{"formula": "MgZrAl", "sg": "P-62m", "case": "substitutional Zn impurity at the Al site (Zn_Al) (next to 2 Al, 3 Mg and 6 Zr), 1 in 9", "xc": "HSEsol", "average DOS within approximately ±0.4 eV of the Fermi level [states/eV per atom]": 0.443}
{"formula": "Ba2PtCu", "sg": "R3m", "xc": "PET-MAD-S 1.6 (machine-learned potential)", "atomic volume [A^3/atom]": 36.1}
{"formula": "PbCdSn2Se2S2", "sg": "C2/m", "xc": "PBEsol", "remark": "doubtful: the gap is so narrow that the bands may be inverted", "electron effective mass [m₀]": 0.17}
{"formula": "PtN2", "sg": "Pa-3", "case": "Se substituting for Pt, 1 in 16", "xc": "SOGGA11-X", "calculated largest gap near E_F [eV]": 2.964, "calculated energy gap between occupied and unoccupied states [eV]": 2.964}
{"formula": "SnHgS2 (010) surface", "sg": "P-1", "case": "10.4 Å film", "xc": "PBEsol", "average DOS within approximately ±0.2 eV of the Fermi level [states/eV per atom]": 0.382}
{"formula": "Sc3Hf4Zr4 (001) surface", "sg": "Immm", "case": "17.4 Å film", "xc": "PBEsol", "average DOS within approximately ±0.2 eV of the Fermi level [states/eV per atom]": 1.333}
{"formula": "Cu2ZnGeS2Se2", "sg": "Pmn21", "xc": "PBEsol", "atomic volume [A^3/atom]": 19.8}
{"formula": "HfZrS2Te2", "sg": "Cm", "case": "nanosheet, 1 layer", "xc": "r2SCAN+D3(BJ)", "electron affinity [eV]": 4.95}
{"formula": "CaO2", "case": "thin (001)-oriented layer, about 14 Å thick", "xc": "HISS", "electron affinity [eV]": 0.68}
{"formula": "FrPbF3", "sg": "R3c", "case": "substitutional Sn impurity at the Pb site (Sn_Pb), 1 in 6", "xc": "HSE06", "unit cell dimension a [angstrom]": 7.029, "cell length c [angstrom]": 16.40, "doped-site bond distance d_avg, averaged over the 6 nearest neighbours [angstrom]": 2.437, "volumetric strain based on volume per atom [%]": 0.886}
{"formula": "ScPdGa", "sg": "P-62m", "case": "(10-10) surface, 18.9 Å film", "xc": "WC", "average DOS within approximately ±0.2 eV of the Fermi level [states/eV per atom]": 0.698}
{"formula": "Nb2Pt9Au", "sg": "P4/mmm", "xc": "r2SCAN", "average DOS within approximately ±0.4 eV of the Fermi level [states/eV per atom]": 0.474}
{"formula": "TiRuSi (100) surface", "sg": "Pnma", "case": "9.0 Å film", "xc": "HISS", "remark": "doubtful: it includes the strain energy of another functional's geometry", "surface energy per unit area [J m-2]": 3.17}
{"formula": "Zr6MnSn2", "sg": "P-62m", "xc": "HSE06", "heat of formation [eV atom⁻¹]": -0.20}
{"formula": "AgInSn3 (001) surface", "sg": "C2/m", "case": "11.6 Å film", "xc": "r2SCAN", "average DOS within approximately ±0.2 eV of the Fermi level [states/eV per atom]": 0.377}
{"formula": "LiLuTe2", "sg": "P-3m1", "xc": "PET-MAD-S 1.6 (machine-learned potential)", "atomic volume [A^3/atom]": 27.4}
{"formula": "Bi2Sn3As6", "sg": "Cm", "case": "substitutional In impurity at the Sn site (In_Sn) (site 1 of 3), 1 in 9", "xc": "LDA", "average DOS within approximately ±0.4 eV of the Fermi level [states/eV per atom]": 0.281}
{"formula": "In2Ga4P5As", "sg": "P3m1", "case": "substitutional Pb impurity at the Ga site (Pb_Ga) (site 2 of 4), 1 in 16", "xc": "HSE06", "calculated largest gap near E_F [eV]": 0.419, "calculated energy gap between occupied and unoccupied states [eV]": 0.000}
{"formula": "Hf4Fe", "sg": "I4/m", "xc": "LDA", "average DOS within approximately ±0.2 eV of the Fermi level [states/eV per atom]": 1.174, "electron spin polarization in an energy window around E_F [%]": 0.85, "maximum atom-resolved spin moment [μB]": 0.262}
{"formula": "Sc3Ir6Al2Ga19", "sg": "P1", "case": "far pair", "xc": "r2SCAN", "remark": "doubtful: the cells may differ in a second way, such as a distortion that only some of them made, so their differences needn't come from the stated change", "pair interaction energy E_int (negative values indicate attraction) [eV]": -0.294}
{"formula": "Ti3Nb2CN4", "sg": "I4mm", "case": "neutral antisite Ti on the Nb sublattice (Ti_Nb) (next to 1 C and 5 N), 50-atom cell, from the pure elements", "xc": "MACE-MPA-0 (machine-learned potential)", "E_form [eV]": -1.81}
{"formula": "MgCd3Sn2O8", "sg": "Imm2", "case": "substitutional Sb impurity at the Sn site (Sb_Sn), 1 in 4", "xc": "r2SCAN", "remark": "doubtful", "substitution energy E_sub [eV]": 1.58}
{"formula": "Sr2IrAuIn4", "sg": "Amm2", "case": "neutral antisite In on the Au sublattice (In_Au), 32-atom cell, from the pure elements", "xc": "r2SCAN", "E_form [eV]": 0.90}
{"formula": "YBiV2O8 (100) surface", "sg": "I-4m2", "case": "10.8 Å film", "xc": "HSE06", "electron affinity [eV]": 3.94}